DFT results

With transition-state theory on rev-vdW-DF2//r2SCAN+rVV10, we obtain for RuO4 adsorbed on NH2/H-terminated Si(100)-(2×1) (one of each per dimer, all NH2 on the same side of the dimer row) (in-plane cell area 1.18 nm²) (remark: not checked against measurements; a lower, reacted state exists; an electron probably moves on adsorption) a molecular desorption activation energy from the local Arrhenius slope at 250 °C of 0.58 eV, a decadic logarithm of the molecular desorption rate constant in s⁻¹ at 150 °C of 7.8, a decadic logarithm of the molecular desorption rate constant in s⁻¹ at 250 °C of 9.1, a decadic logarithm of the molecular desorption rate constant in s⁻¹ at 350 °C of 10.0 and a decadic logarithm of the molecular desorption rate constant in s⁻¹ at 450 °C of 10.6.
With transition-state theory on r2SCAN+rVV10, we obtain for tricarbonyl(trimethylenemethane)ruthenium adsorbed on a full inhibitor layer of butyl(dimethylamino)dimethylsilane (bound by SiMe2(nBu)(NMe2) → SiC8H20N* + ½ H2; 1.9 per nm²), less one molecule per cell, on bare Ru(0001) (1.57 nm² cell) (remark: not checked against measurements; with estimated vibrations) a molecular desorption activation energy from the local Arrhenius slope at 250 °C of 3.99 eV, a log10(ν_des / s⁻¹) for desorption of the intact molecule at 250 °C of 18.2, a decadic logarithm of the molecular desorption rate constant in s⁻¹ at 150 °C of -29.3, a decadic logarithm of the molecular desorption rate constant in s⁻¹ at 250 °C of -20.2 and a decadic logarithm of the molecular desorption rate constant in s⁻¹ at 350 °C of -14.1.
Calculations on dicobalt hexacarbonyl tert-butylacetylene adsorbed on amorphous Si3N4 with surface densities of 4.3 NH2 and 4.3 NH per nm² (in-plane cell area 1.16 nm²) with transition-state theory on HSE06-D3(BJ)//r2SCAN+rVV10 (remark: not checked against measurements; a lower, reacted state exists; one patch of a glass that a learned potential made; the slab has a lower form) yield a molecular desorption activation energy from the local Arrhenius slope at 250 °C of 0.96 eV, a decadic logarithm of the molecular desorption rate constant in s⁻¹ at 150 °C of 7.3, a decadic logarithm of the molecular desorption rate constant in s⁻¹ at 250 °C of 9.5, a decadic logarithm of the molecular desorption rate constant in s⁻¹ at 350 °C of 11.0 and a decadic logarithm of the molecular desorption rate constant in s⁻¹ at 450 °C of 12.0.
Calculations on trichloro(cyclopentadienyl)hafnium adsorbed on a full inhibitor layer of butanethiol (bound by BuSH + OH* → C4H9S* + H2O; 3.3 per nm²), less one molecule per cell, on amorphous HfO2 with 6.7 OH/nm² (in-plane cell area 1.19 nm²) with transition-state theory on HSE06-D3(BJ)//r2SCAN+rVV10 (remark: not checked against measurements; one patch of a glass that a learned potential made; with estimated vibrations) yield a molecular desorption activation energy from the local Arrhenius slope at 250 °C of 1.70 eV, a decadic logarithm of the molecular desorption rate constant in s⁻¹ at 150 °C of -1.8, a decadic logarithm of the molecular desorption rate constant in s⁻¹ at 250 °C of 2.1 and a decadic logarithm of the molecular desorption rate constant in s⁻¹ at 350 °C of 4.7.
Calculations on tricarbonyl(trimethylenemethane)ruthenium adsorbed on a full inhibitor layer of (dimethylamino)trimethylsilane (bound by SiMe3(NMe2) → SiC4H12N* + CH3*; 0.9 per nm²) on unpassivated a-Al2O3 slab without adsorbates (in-plane cell area 1.11 nm²) with transition-state theory on r2SCAN+rVV10 (remark: not checked against measurements; one patch of a glass that a learned potential made; with estimated vibrations) yield a molecular desorption activation energy from the local Arrhenius slope at 250 °C of 0.78 eV, a log10(ν_des / s⁻¹) for desorption of the intact molecule at 250 °C of 17.6, a decadic logarithm of the molecular desorption rate constant in s⁻¹ at 150 °C of 8.3, a decadic logarithm of the molecular desorption rate constant in s⁻¹ at 250 °C of 10.1 and a decadic logarithm of the molecular desorption rate constant in s⁻¹ at 350 °C of 11.3.
With transition-state theory on r2SCAN+rVV10, we obtain for bis(cyclopentadienyl)ruthenium adsorbed on (110) face of molybdenum with a half monolayer of atomic oxygen adsorbed in threefold hollow positions (2×1 periodicity) (in-plane cell area 1.12 nm²) (remark: not checked against measurements) a molecular desorption activation energy from the local Arrhenius slope at 250 °C of 0.73 eV, a log10(ν_des / s⁻¹) for desorption of the intact molecule at 250 °C of 16.2, a decadic logarithm of the molecular desorption rate constant in s⁻¹ at 150 °C of 7.4, a decadic logarithm of the molecular desorption rate constant in s⁻¹ at 250 °C of 9.1, a decadic logarithm of the molecular desorption rate constant in s⁻¹ at 350 °C of 10.2 and a decadic logarithm of the molecular desorption rate constant in s⁻¹ at 450 °C of 11.0.
With transition-state theory on HSE06-D3(BJ)//r2SCAN+rVV10, we obtain for H2 adsorbed on wurtzite CoO(0001) with 5.7 bridging OH per nm² (a model of cobalt's native oxide), carrying the product of Mo(CO)6 → Mo(CO)5* + CO (in-plane cell area 1.40 nm²) (remark: not checked against measurements) a molecular desorption activation energy from the local Arrhenius slope at 250 °C of 0.06 eV, a decadic logarithm of the molecular desorption rate constant in s⁻¹ at 150 °C of 12.4, a decadic logarithm of the molecular desorption rate constant in s⁻¹ at 250 °C of 12.6, a decadic logarithm of the molecular desorption rate constant in s⁻¹ at 350 °C of 12.7 and a decadic logarithm of the molecular desorption rate constant in s⁻¹ at 450 °C of 12.7.
With transition-state theory on ωB97M-V//r2SCAN+rVV10, we obtain for tetrakis(ethylmethylamido)hafnium adsorbed on F-terminated amorphous SiO2 (4.1 F nm⁻²) (in-plane cell area 1.45 nm²) (remark: not checked against measurements; one patch of a glass that a learned potential made; the slab has a lower form) a molecular desorption activation energy from the local Arrhenius slope at 250 °C of 1.24 eV, a decadic logarithm of the molecular desorption rate constant in s⁻¹ at 150 °C of 7.0, a decadic logarithm of the molecular desorption rate constant in s⁻¹ at 250 °C of 9.8, a decadic logarithm of the molecular desorption rate constant in s⁻¹ at 350 °C of 11.7 and a decadic logarithm of the molecular desorption rate constant in s⁻¹ at 450 °C of 13.0.
With transition-state theory on rev-vdW-DF2//r2SCAN+rVV10, we obtain for tricarbonyl(trimethylenemethane)ruthenium adsorbed on a full inhibitor layer of aniline (bound by aniline + OH* → C6H6N* + H2O; 3.3 per nm²), less one molecule per cell, on hydroxylated (0001) face of hexagonal La2O3 at an areal OH density of 10.0 nm⁻² (in-plane cell area 1.20 nm²) (remark: not checked against measurements; the slab has a lower form; the surface has many forms, and lower ones may exist; with estimated vibrations) a molecular desorption activation energy from the local Arrhenius slope at 250 °C of 0.52 eV, a decadic logarithm of the molecular desorption rate constant in s⁻¹ at 150 °C of 11.3 and a decadic logarithm of the molecular desorption rate constant in s⁻¹ at 250 °C of 12.5.
Calculations on tricarbonyl(trimethylenemethane)ruthenium adsorbed on a full inhibitor layer of acetylacetone (enol) (bound by Hacac + OH* → C5H7O2* + H2O; 2.5 per nm²), less one molecule per cell, on amorphous RuO2 film on Ru(0001) bearing 3.8 OH/nm² (model of the native oxide on Ru) (in-plane cell area 1.57 nm²) with transition-state theory on rev-vdW-DF2//r2SCAN+rVV10 (remark: not checked against measurements; its electronic state is in doubt; one patch of a glass that a learned potential made; with estimated vibrations) yield a molecular desorption activation energy from the local Arrhenius slope at 250 °C of 0.68 eV, a decadic logarithm of the molecular desorption rate constant in s⁻¹ at 150 °C of 9.5, a decadic logarithm of the molecular desorption rate constant in s⁻¹ at 250 °C of 11.0 and a decadic logarithm of the molecular desorption rate constant in s⁻¹ at 350 °C of 12.1.
Calculations on tetrakis(dimethylamido)hafnium adsorbed on a full inhibitor layer of (3-aminopropyl)triethoxysilane (bound by APTES → SiC7H18NO2* + C2H5O*; 1.3 per nm²), less one molecule per cell, on W (110), bare (in-plane cell area 1.48 nm²) with transition-state theory on rev-vdW-DF2//r2SCAN+rVV10 (remark: not checked against measurements; the inhibitors move aside, over an unknown barrier; with estimated vibrations) yield a molecular desorption activation energy from the local Arrhenius slope at 250 °C of 2.10 eV, a decadic logarithm of the molecular desorption rate constant in s⁻¹ at 150 °C of -1.4, a decadic logarithm of the molecular desorption rate constant in s⁻¹ at 250 °C of 3.4 and a decadic logarithm of the molecular desorption rate constant in s⁻¹ at 350 °C of 6.7.
Calculations on bis(ethylbenzene)molybdenum adsorbed on SiC (4H polytype, (0001) surface, one OH bound to each top Si) (in-plane cell area 0.98 nm²) with transition-state theory on HSE06-D3(BJ)//r2SCAN+rVV10 (remark: not checked against measurements; an electron probably moves on adsorption; on the hexagonally stacked one of this polytype's two terraces) yield a molecular desorption activation energy from the local Arrhenius slope at 250 °C of 0.84 eV, a decadic logarithm of the molecular desorption rate constant in s⁻¹ at 150 °C of 8.1, a decadic logarithm of the molecular desorption rate constant in s⁻¹ at 250 °C of 10.1, a decadic logarithm of the molecular desorption rate constant in s⁻¹ at 350 °C of 11.3 and a decadic logarithm of the molecular desorption rate constant in s⁻¹ at 450 °C of 12.2.
Calculations on tricarbonyl(trimethylenemethane)ruthenium adsorbed on a full inhibitor layer of methanesulfonic acid (bound by MeSO3H → CH3SO3* + ½ H2; 5.6 per nm²), less one molecule per cell, on pristine TiN(100) (in-plane cell area 1.78 nm²) with transition-state theory on r2SCAN+rVV10 (remark: not checked against measurements; its electronic state is in doubt; with estimated vibrations) yield a molecular desorption activation energy from the local Arrhenius slope at 250 °C of 0.71 eV, a log10(ν_des / s⁻¹) for desorption of the intact molecule at 250 °C of 17.6, a decadic logarithm of the molecular desorption rate constant in s⁻¹ at 150 °C of 9.1, a decadic logarithm of the molecular desorption rate constant in s⁻¹ at 250 °C of 10.7 and a decadic logarithm of the molecular desorption rate constant in s⁻¹ at 350 °C of 11.8.
With transition-state theory on r2SCAN+rVV10, we obtain for MoCl5 adsorbed on a full inhibitor layer of butanethiol (bound by BuSH → C4H9S* + H*; 4.4 per nm²) on bare Pnma-NiSi(010) (b < a, c) (in-plane cell area 1.13 nm²) (remark: not checked against measurements; each molecule is taken to wait as the bound ion; the adsorbed precursor is ionized, so this holds only at about one per cell; the slab has a lower form; with estimated vibrations) a molecular desorption activation energy from the local Arrhenius slope at 400 °C of 1.52 eV, a log10(ν_des / s⁻¹) for desorption of the intact molecule at 400 °C of 16.8, a decadic logarithm of the molecular desorption rate constant in s⁻¹ at 250 °C of 2.2, a decadic logarithm of the molecular desorption rate constant in s⁻¹ at 400 °C of 5.5 and a decadic logarithm of the molecular desorption rate constant in s⁻¹ at 550 °C of 7.5.
Calculations on bis(ethylcyclopentadienyl)ruthenium adsorbed on bare TiC(100) (1.21 nm² cell) with transition-state theory on rev-vdW-DF2//r2SCAN+rVV10 (remark: not checked against measurements) yield a molecular desorption activation energy from the local Arrhenius slope at 250 °C of 0.77 eV, a decadic logarithm of the molecular desorption rate constant in s⁻¹ at 150 °C of 8.7, a decadic logarithm of the molecular desorption rate constant in s⁻¹ at 250 °C of 10.5, a decadic logarithm of the molecular desorption rate constant in s⁻¹ at 350 °C of 11.6 and a decadic logarithm of the molecular desorption rate constant in s⁻¹ at 450 °C of 12.4.
With transition-state theory on optB88-vdW//r2SCAN+rVV10, we obtain for MoCl5 adsorbed on bare cubic-phase TaN(100) with a distortion (in-plane cell area 1.54 nm²) (remark: not checked against measurements; a structure isn't fully relaxed; includes a rearrangement of the surface; its electronic state is in doubt; the ideal slab's distortion is peculiar to this cell) a molecular desorption activation energy from the local Arrhenius slope at 250 °C of 7.37 eV, a decadic logarithm of the molecular desorption rate constant in s⁻¹ at 150 °C of -68.4, a decadic logarithm of the molecular desorption rate constant in s⁻¹ at 250 °C of -51.6, a decadic logarithm of the molecular desorption rate constant in s⁻¹ at 350 °C of -40.2 and a decadic logarithm of the molecular desorption rate constant in s⁻¹ at 450 °C of -32.0.